First-principles data

Tl4CdHgSi2S8 (P-42m, No. 111) by r2SCAN meta-GGA → onset of strong absorption (10 per μm) 2.478 eV, reflectance at 589 nm 26.78 %, refractive index at 589 nm 3.143, refractive index at 193 nm 1.925, extinction coefficient at 193 nm 1.807
B4BiAsSb2 (Amm2, No. 38) by GW (G₀W₀@HSE06) → onset of strong absorption (10 per μm) 3.158 eV, reflectance at 589 nm 31.16 %, refractive index at 589 nm 3.526, extinction coefficient at 589 nm 0.052, refractive index at 193 nm 2.208, extinction coefficient at 193 nm 3.233
beta-stannous sulfide, under uniaxial strain of +0.8% in the [010] direction by TASK → onset of strong absorption (10 per μm) 1.987 eV, reflectance at 589 nm 41.09 %, refractive index at 589 nm 4.454, extinction coefficient at 589 nm 0.706, refractive index at 193 nm 1.337, extinction coefficient at 193 nm 2.058 [measured: unstrained SnS (orthorhombic): refractive index 3.6 (single crystal, infrared, extrapolated to zero wavelength, excluding lattice and free-carrier parts, infrared reflection)]
Mg2SiO4 (P-3m1) by SOGGA → onset of strong absorption (10 per μm) 5.880 eV, reflectance at 589 nm 7.381 %, refractive index at 589 nm 1.746, extinction coefficient at 589 nm 0.000, refractive index at 193 nm 2.012, extinction coefficient at 193 nm 0.200 [measured: Mg2SiO4 (olivine): refractive index 1.651 (at 589 nm, mean index)]
MgZn5S6 (C222, No. 21), under uniaxial strain of -3% in the [001] direction by mBJ → onset of strong absorption (10 per μm) 5.096 eV, reflectance at 589 nm 13.59 %, refractive index at 589 nm 2.167, extinction coefficient at 589 nm 0.000, refractive index at 193 nm 3.041, extinction coefficient at 193 nm 0.765
CaGeTe2 (Fd-3m, No. 227) by WC → onset of strong absorption (10 per μm) 1.852 eV, reflectance at 589 nm 50.48 %, refractive index at 589 nm 5.570, extinction coefficient at 589 nm 1.352, refractive index at 193 nm 0.635, extinction coefficient at 193 nm 1.450
K2PbSnGeSe4 (Cm) by CAM-B3LYP → onset of strong absorption (10 per μm) 4.222 eV, reflectance at 589 nm 18.30 %, refractive index at 589 nm 2.495, extinction coefficient at 589 nm 0.000, refractive index at 193 nm 2.990, extinction coefficient at 193 nm 1.397
SrCaMo2O8 (I-4, No. 82) by HSE06 hybrid DFT → onset of strong absorption (10 per μm) 5.435 eV, reflectance at 589 nm 11.88 %, refractive index at 589 nm 2.052, extinction coefficient at 589 nm 0.000, refractive index at 193 nm 2.071, extinction coefficient at 193 nm 1.278